Calculated properties

Formula  System  Method  Remark  Result
amorphous SiO2 slab terminated with OH at an areal density of 4.1 nm⁻²  etch step (*O)3Si(OH) + H2O(g) + H2O(g) → (*O)2Si(OH)2 + *OH + H2O(g) (H2O breaking the Si-O back bond, with a second H2O as the proton's relay), initial d(Si-O) = 1.60, 1.63, 1.64, 1.64 Å at the reacting Si, 1.64 Å bond broken, cell area 1.45 nm²  r2SCAN+rVV10  one patch of a glass that a learned potential made; one site of one small amorphous model; the surface is metastable, as it has a lower form  length of the new Si-O bond in the product 1.63 Å; length of the new O-H bond in the product 0.97 Å
silicon (111) with a full monolayer of CH3, one on each top-layer atom  etch step (*Si)3Si(CH3) + H2O(g) + H2O(g) → (*Si)3Si(OH) + CH4(g) + H2O(g) (H2O replacing CH3, with a second H2O as the proton's relay), simulation box with 1.15 nm² in-plane area  r2SCAN+rVV10  -  length of the new Si-O bond in the product 1.69 Å